formula, space group, system, theory, "near-Fermi-level density of states (DOS, window half-width ≈ 0.4 eV) [states/eV per atom]", spin polarisation in the vicinity of the Fermi level [%], total magnetic moment per cell [μB], largest atomic spin magnetic moment [μB]
NiAl2O4, I41/amd, "Zr substituting for Ni, 1 in 4", DFT-PBEsol, 0.311, -99.57, 4, 1.225